Crystal	Case	Theory	Remark	Quadrupole coupling C_Q of ⁷¹Ga [MHz]
amorphous multicomponent oxide with In, Ga and Zn cations in a mole ratio of 1:3:2	Ga atom (bonded to 5 O; to 4 O without the defect; 3.20 Å from the defect) at an O vacancy (charge +2; the missing O was bonded to 1 In and 2 Ga; nearest metals Ga at 2.3 Å, In at 2.3 Å, Ga at 2.8 Å, Ga at 3.2 Å and Ga at 3.2 Å)	HSE06 on r2SCAN geometries	such values missed their lab check; a learned potential made the glass	-9.0